Computed values

amorphous Ga-Zn-O with Ga:Zn = 1:1, O atom (bonded to 2 Ga and 1 Zn at 1.84 to 1.97 Å) (the lower in coupling of 2 such), melt-quench model no. 5, without defects / r²SCAN (remark: such values missed their lab check; a learned potential made the glass) / oxygen-17 quadrupolar coupling C_Q: 4.88 MHz / η (EFG): 0.13
amorphous GeSe2, one H2O molecule / rev-vdW-DF2 on r2SCAN+rVV10 geometries (remark: not checked against measurements; a learned potential made the glass) / incorporation energy at the lowest-energy site (relative to the isolated gas species, negative if bound, median of 5 supercells): -0.50 eV
amorphous Al2O3 on amorphous In3GaZn2O8, O atom (bonded to 3 Al at 1.77 to 1.94 Å; 2.4 Å from the defect's centre; 4.5 Å into the amorphous Al2O3 from the interface) at an O vacancy (charge +2; 3.3 Å into the amorphous Al2O3 from the interface) in a stack / r2SCAN ΔSCF on HSE06 geometries (remark: atoms' shifts narrowly missed their lab check; one small model of the interface; includes a wider rearrangement of the stack) / ΔBE(O 1s) vs. the interior mean of defect-free amorphous Al2O3: 0.95 eV
amorphous Ga-Zn oxide (Ga:Zn = 1:2), Zn atom (bonded to 5 O; 3.04 Å from the defect) at interstitial H (charge -1; as a hydroxyl; nearest metals Zn at 2.5 Å, Ga at 2.5 Å, Zn at 2.6 Å, Zn at 2.7 Å and Zn at 3.0 Å) / HSE06 on r2SCAN geometries (remark: such values missed their lab check; a learned potential made the glass; metals trap two of the electrons, and in HSE06 such forms are almost never as stable as charge +1; includes a lasting rearrangement of the glass) / QCC C_Q for Zn-67: 21.4 MHz
Zn on Hf's site near the interface of amorphous HfO2 on amorphous InGa3Zn2O8, 0.1 Å into the amorphous InGa3Zn2O8 from interface 1, at a site bonded to 6 O / HSE (remark: one site in one model; includes a wider rearrangement of the stack; involves a charge at which the stack's own anions bond to each other; not converged with the cell's size; its depth differs with its charge; this method missed its lab check) / (+1/-2) charge transition level above the a-InGa3Zn2O8 VBM: 1.71 eV / trap depth below the conduction band of amorphous InGa3Zn2O8, +1/-2 transition: 1.15 eV / (+1/-2) charge transition level above the a-HfO2 VBM: 1.15 eV / trap depth below the conduction band of amorphous HfO2, +1/-2 transition: 4.41 eV
H transfer to the surface (SiHI2* → SiI2* + H*) on the Si-terminated Mo3Si(110) slab with a preadsorbed O layer of 5.9 atoms nm⁻², lateral cell area: 1.35 nm² / RPBE//rev-vdW-DF2 (remark: the layer rearranges into a higher form than its reference, and a lower one may exist) / forward activation barrier from the adsorbed reactant: 0.77 eV
corundum (Al2O3), (C_Al–Mg_Al) defect complex, charge -1, spin 1/2, about C1 symmetry, nucleus: Mg with 6 O at 1.94 to 2.10 Å, part of the defect, 2.96 Å from the atom with the most spin / PBEsol on HSE06 geometries (remark: the isotropic part lacks core polarization) / ²⁵Mg Fermi contact term a_iso: -0.63 MHz / b(²⁵Mg) = (A∥ − a)/2: -0.17 MHz
α-quartz GeO2, (N_O–H_i) defect complex, energetically preferred configuration in each charge state / DD-r2SCAN (remark: not checked against measurements) / Ω_rel at q = 0: 4.5 Å3 / slope of the defect formation energy versus biaxial strain in the (001) plane (tensile positive) for charge state 0: -17 meV/% / strain derivative of the defect formation energy for uniaxial stress along [100] (tensile strain positive), charge state 0, minimum over defect orientations: -24 meV/% / strain sensitivity of the defect formation energy under [100] uniaxial tensile stress, signed maximum over orientations (q = 0): 3 meV/%
a-In–Ga–Zn–O with cation ratio In:Ga:Zn = 2:1:3, Ga atom (bonded to 4 O; 3.29 Å from the defect) at an O vacancy (charge +2; the missing O was bonded to 1 Ga and 2 Zn; nearest metals Zn at 2.0 Å, Ga at 2.4 Å, Zn at 2.7 Å, Zn at 2.8 Å and Ga at 3.3 Å) / HSE06 on r2SCAN geometries (remark: such values missed their lab check; a learned potential made the glass; includes a lasting rearrangement of the glass) / NQCC C_Q for Ga-71: 9.5 MHz
HfZrO4 (space group Pc), F on O's site next to Si on Hf's site, polar orthorhombic phase, Hf and Zr in alternate (001) planes, charge 0, spin 1/2, on the O site with 2 Hf and 1 Zr at a mean 2.11 Å, about C1 symmetry, nucleus: Zr with 7 O at 2.10 to 2.29 Å, 3.3 Å from the atom with the most spin / HSE (remark: this charge is never the stable one; the isotropic part is numerically unsure by about 3 MHz; the isotropic part lacks core polarization) / isotropic component of the ⁹¹Zr hyperfine tensor: -6.41 MHz
AlNb3 (space group Pm-3n, #223), free-standing (100) slab, 0.72 nm thick,, slab of 5 atomic layers with two Al/Nb-terminated surfaces, conduction at 300 K along the in-plane <100> axis of higher conductivity / RPBE on rescaled r2SCAN geometries (remark: not checked against measurements; functionals differ widely on its moments) / ballistic-limit G/W (chemical potential shift Δμ = -0.2 eV): 7.11 G₀/nm / ballistic-limit G/W (chemical potential shift Δμ = -0.1 eV): 7.18 G₀/nm / ballistic-limit G/W (chemical potential shift Δμ = +0.1 eV): 3.57 G₀/nm / ballistic-limit G/W (chemical potential shift Δμ = +0.2 eV): 3.21 G₀/nm
ZrCp(NMe2)3 adsorbed on fluorinated bixbyite In2O3(111), with 3.4 bridging F per nm², 0.56 intact molecules per nm² / r2SCAN+rVV10 (remark: a bond of the surface opens) / sum of the net atomic Bader charges over the adsorbate: 0.33 e / adsorption-induced vacuum level shift: -1.09 eV
CdSe (space group P63mc), In on Cd's site at the I2 stacking fault on (0001), charge +1, relative to its site in the bulk on the polar fault's lower-energy side / PBEsol on rescaled r2SCAN geometries (VASP) (remark: not checked against measurements; uncertain by about 0.01 eV from the potential step across the fault) / relative energy of the site with local cubic stacking 0.4 Å from the fault midplane on the cation-face side: 0.025 eV / site energy at 3.1 Å from the fault center toward the anion face (cubic stacking): 0.005 eV
HfO2 (space group Pca21, #29), (Mg_Hf–Sc_Hf) defect complex, energetically preferred configuration in each charge state / HSE (remark: not checked against measurements) / minimum principal component of the elastic dipole tensor, charge state -1, Fermi level at the valence band maximum (positive for expansion): -5.5 eV / intermediate principal double-force moment of the defect (elastic dipole, positive = expansive), charge -1, Fermi level at the top of the valence band: 6.0 eV / largest elastic dipole eigenvalue at charge -1, Fermi energy at the valence-band maximum (positive if the lattice expands): 10.3 eV
the reaction CCHCC* → CCCC* + H* on Al/Ru-terminated RuAl(110) / rev-vdW-DF2 / stretched C-H bond length in the TS geometry (bond breaking): 1.51 Å / magnitude of the TS imaginary frequency with the slab atoms held fixed: 934 cm^-1 / q_Bader(ads) at the TS: -1.96 e / ZPE(TS) − ZPE(reactant state): -0.15 eV
amorphous In-Ga-O with In:Ga = 1:2, In atom (bonded to 4 O; to 5 O without the defect; 2.69 Å from the defect) at an O vacancy (charge 0; the missing O was bonded to 2 In and 1 Ga; nearest metals In at 1.6 Å, Ga at 1.8 Å, In at 2.7 Å, Ga at 3.0 Å and Ga at 3.3 Å) / LAK on r2SCAN geometries (remark: such values missed their lab check, which had only other elements; a learned potential made the glass) / nuclear quadrupole interaction constant C_Q(¹¹⁵In): 279 MHz